Calculated properties

When an unsupported 2-cation-layer Hf0.5Zr0.5O2 (101) slab cleaved from the tetragonal P42/nmc phase (3.6 × 3.6 × 5.2 Å cell setting, Hf/Zr ordered in alternate layers, 4 O removed per 45 Å² of each surface and 2 F added per atom removed) is calculated with r2SCAN+rVV10 (remark: not checked against measurements; the film left that phase as it relaxed, and what it became depends on the search; the phase may yet survive in DFT), the mean cation Bader charge in cation layer 1 (counted from the surface, mean of both faces) is 2.74 e.
When an isolated slab with 5 metal-atom layers built from bulk P21/c ZrO2 in the (-111) orientation (under +1.5% biaxial strain, clean surfaces) is calculated with r2SCAN+rVV10 (remark: not checked against measurements), the mean cation Bader charge in cation layer 1 (counted from the surface, mean of both faces) is 2.64 e, the mean cation Bader charge in cation layer 2 (counted from the surface, mean of both faces) is 2.68 e and the mean cation Bader charge in cation layer 3 (counted from the surface, mean of both faces) is 2.68 e.
When an unsupported (111) nanosheet comprising 5 cationic layers of orthorhombic Pca21-HfO2 (polar c axis, 1 O replaced by N on the positive surface and 1 by F on the negative surface per 45 Å² cell) is calculated with r2SCAN+rVV10 (remark: not checked against measurements), the mean cation Bader charge in cation layer 1 (counted from the polarization's positive face) is 2.62 e, the mean cation Bader charge in cation layer 2 (counted from the polarization's positive face) is 2.64 e, the mean cation Bader charge in cation layer 3 (counted from the polarization's positive face) is 2.66 e, the mean cation Bader charge in cation layer 4 (counted from the polarization's positive face) is 2.67 e and the mean cation Bader charge in cation layer 5 (counted from the polarization's positive face) is 2.65 e.